Compound	Space group	Method	Formation energy [eV/atom]
tetragonal SrGe2	I41/amd	r2SCAN	-0.5